Calculated properties

- near-interface O dangling bond back-bonded to two Al for amorphous Al2O3 on monolayer WSe2, 1.3 Å into the amorphous Al2O3 from interface 1, total charge 0, reaction: O-H → bare O + H on a nearby anion: HSE06+D3(BJ) + transition-state theory with a kT/h prefactor (remark: one path at one site in one model; may include a change elsewhere in the stack; not checked against measurements) log10 of the zero-point-energy-corrected forward reaction frequency in Hz (s⁻¹) at 125 °C 7.4, log10 of the zero-point-energy-corrected forward reaction frequency in Hz (s⁻¹) at 400 °C 9.9, common logarithm of the zero-point-corrected back-reaction rate in s⁻¹ at 125 °C 8.4, common logarithm of the zero-point-corrected back-reaction rate in s⁻¹ at 400 °C 10.5
- O vacancy near the interface of Al-doped HfO2/SiO2 on Si(001), 0.8 Å into the amorphous SiO2 from interface 2, the first interface of SiO2 with HfO2, total charge 0, reaction: Si-Si + HF → Si-F + H-Si: HSE06 + transition-state theory with a kT/h prefactor (remark: one path at one site in one model; may include a change elsewhere in the stack; not checked against measurements) log10 of the zero-point-energy-corrected forward reaction frequency in Hz (s⁻¹) at 125 °C 2.9, log10 of the zero-point-energy-corrected forward reaction frequency in Hz (s⁻¹) at 400 °C 7.2, common logarithm of the zero-point-corrected back-reaction rate in s⁻¹ at 125 °C -15.7, common logarithm of the zero-point-corrected back-reaction rate in s⁻¹ at 400 °C -3.8
- missing oxygen atom near the interface of o-HfO2(100) on a-SiO2, 5.0 Å into the amorphous SiO2 from interface 1, total charge 0, reaction: Si-Si + H2 → Si-H + H-Si: HSE06 + transition-state theory with a kT/h prefactor (remark: one path at one site in one model; may include a change elsewhere in the stack; not checked against measurements) log10 of the zero-point-energy-corrected forward reaction frequency in Hz (s⁻¹) at 125 °C -14.6, log10 of the zero-point-energy-corrected forward reaction frequency in Hz (s⁻¹) at 400 °C -3.2, common logarithm of the zero-point-corrected back-reaction rate in s⁻¹ at 125 °C -21.4, common logarithm of the zero-point-corrected back-reaction rate in s⁻¹ at 400 °C -7.1
- V_O defect in the vicinity of the interface between HfO2/SiO2 and Si0.75Ge0.25(001) coherently strained to Si, 0.7 Å into the amorphous SiO2 from interface 1, the upper (001) face of Si0.75Ge0.25 against SiO2, total charge 0, reaction: Si-Si + H2O → Si-OH + H-Si: r²SCAN + transition-state theory with a kT/h prefactor (remark: one path at one site in one model; not checked against measurements) log10 of the zero-point-energy-corrected forward reaction frequency in Hz (s⁻¹) at 125 °C 5.3, log10 of the zero-point-energy-corrected forward reaction frequency in Hz (s⁻¹) at 400 °C 8.6, common logarithm of the zero-point-corrected back-reaction rate in s⁻¹ at 125 °C -14.3, common logarithm of the zero-point-corrected back-reaction rate in s⁻¹ at 400 °C -3.0
- Ga dangling bond back-bonded to three As atoms near the Al2O3/In0.5Ga0.5As(110) interface, 0.8 Å into the In0.5Ga0.5As from interface 2, the lower (110) face of In0.5Ga0.5As against Al2O3, total charge 0, reaction: Ga-H → H in one of that atom's back bonds: HSE06 + transition-state theory with a kT/h prefactor (remark: one path at one site in one model; the bonds that change differ from those named; not checked against measurements) log10 of the zero-point-energy-corrected forward reaction frequency in Hz (s⁻¹) at 125 °C -5.9, log10 of the zero-point-energy-corrected forward reaction frequency in Hz (s⁻¹) at 400 °C 2.0, common logarithm of the zero-point-corrected back-reaction rate in s⁻¹ at 125 °C 7.5, common logarithm of the zero-point-corrected back-reaction rate in s⁻¹ at 400 °C 9.9
- Si dangling bond backed by two O and one Si near the SiO2/Si(111) interface, 1.4 Å into the amorphous SiO2 from interface 1, total charge 0, reaction: Si-H → H in one of that atom's back bonds: RPBE + transition-state theory with a kT/h prefactor (remark: one path at one site in one model; the same calculation in HSE06 missed its lab check) log10 of the zero-point-energy-corrected forward reaction frequency in Hz (s⁻¹) at 125 °C -17.6, log10 of the zero-point-energy-corrected forward reaction frequency in Hz (s⁻¹) at 400 °C -4.9, common logarithm of the zero-point-corrected back-reaction rate in s⁻¹ at 125 °C 5.6, common logarithm of the zero-point-corrected back-reaction rate in s⁻¹ at 400 °C 8.8
- a Si dangling bond (backed by two Si and one O) near the interface of Al2O3 on Si(001), 0.6 Å into the Si from interface 2, the lower (001) face of Si against Al2O3, total charge 0, reaction: Si-H + HF → Si-F + H2: RPBE + transition-state theory with a kT/h prefactor (remark: one path at one site in one model; r2SCAN's zero-point terms may not suit the hybrids; not checked against measurements) log10 of the zero-point-energy-corrected forward reaction frequency in Hz (s⁻¹) at 125 °C 7.3, log10 of the zero-point-energy-corrected forward reaction frequency in Hz (s⁻¹) at 400 °C 9.8, common logarithm of the zero-point-corrected back-reaction rate in s⁻¹ at 125 °C -8.0, common logarithm of the zero-point-corrected back-reaction rate in s⁻¹ at 400 °C 0.8
- Ge dangling bond back-bonded to three Ge atoms near the GeO2/Ge(001) interface, 1.5 Å into the Ge from interface 2, total charge 0, reaction: Ge-H → H in one of that atom's back bonds: HISS + transition-state theory with a kT/h prefactor (remark: one path at one site in one model; not checked against measurements) log10 of the zero-point-energy-corrected forward reaction frequency in Hz (s⁻¹) at 125 °C -8.1, log10 of the zero-point-energy-corrected forward reaction frequency in Hz (s⁻¹) at 400 °C 0.7, common logarithm of the zero-point-corrected back-reaction rate in s⁻¹ at 125 °C 8.7, common logarithm of the zero-point-corrected back-reaction rate in s⁻¹ at 400 °C 10.7